β-Si3N4 in P63/m, (0001) surface, 7.3 Å film
functional: non-SCC DFTB (tight binding)
surface energy: 1.63 J/m²
experiment: Si3N4 (phase not stated): mean surface energy = 1.8 J/m² (clean powder surface)

hexagonal tripotassium antimonide, (0001) slab, 16.0 Å thick
functional: PET-OMat-S (machine-learned potential)
surface energy: 0.17 J/m²

magnesium metasilicate in C2/m, No. 12, (100) slab, 15.5 Å thick
functional: PBE
remark: doubtful: it includes the strain energy of another functional's geometry
surface energy: 0.86 J/m²

PbCdTe2 (lead cadmium telluride) in R-3m, No. 166, (11-20) slab, 6.7 Å thick
functional: LDA
surface energy: 0.52 J/m²

ordered Mg0.5Zn0.5O in P-6m2, No. 187, (11-20) slab, 7.0 Å thick
functional: LDA
remark: doubtful: it includes the strain energy of another functional's geometry
surface energy: 1.51 J/m²

Ta-Al compound TaAl in R-3m, No. 166, (10-10) slab, 5.9 Å thick
functional: PBE
surface energy: 1.94 J/m²

lithium niobite (LiNbO2), (11-20) slab, 7.2 Å thick
functional: r2SCAN
surface energy: 2.41 J/m²

Sr4CuCoN4 in C2/m, (100) surface, 18.6 Å film
functional: r2SCAN
surface energy: 0.71 J/m²

ordered In0.6Ga0.2Al0.2Sb in R3m, No. 160, (11-20) slab, 6.8 Å thick
functional: PBEsol
surface energy: 0.49 J/m²

M'-yttrium orthotantalate in P2/c, No. 13, (010) slab, 16.3 Å thick
functional: MACE-MPA-0+D3(BJ) (machine-learned potential)
surface energy: 0.93 J/m²

ordered InP0.5Sb0.5 in R-3m, No. 166, (11-20) slab, 8.0 Å thick
functional: PBEsol
remark: doubtful: it includes the strain energy of another functional's geometry
surface energy: 0.58 J/m²

Co2NiSi6 (cobalt nickel silicide) in I4/mmm, No. 139, (100) slab, 5.7 Å thick
functional: PBEsol
remark: doubtful: it includes the strain energy of another functional's geometry
surface energy: 1.91 J/m²